DFT results

Q: What does DFT-r2SCAN give for KIr2Ga2 in I4/mmm?
A: The shear modulus is 39 GPa and the modulus of elasticity in tension is 100 GPa.